Mg₅Pt₂ (No. 15)
functional: PBEsol
bulk modulus: 65 GPa

SrCuIn3 (I4mm)
functional: MACE-MPA-0 (machine-learned potential)
bulk modulus: 44 GPa

Al₂Ga₅N₇ (No. 44)
functional: PBEsol
bulk modulus: 192 GPa

La₄O₁₀PbSn (No. 10)
functional: HISS
bulk modulus: 166 GPa